I/Si(111), coverage 3.9 I nm⁻², adsorbed on the clean 2×2 adatom/rest-atom reconstruction (1.53 nm² cell) was studied in r2SCAN+rVV10 (remark: a rebuilt layer, which a real surface needn't reach; from a provisional projection), where its avg. ICOHP (Si–Si back bonds, intact), before modification, surface Si binding 1 added I equals -4.73 eV and its bond-averaged ICOHP for intact back bonds from surface Si with 1 added I to neighboring Si, after modification equals -4.81 eV.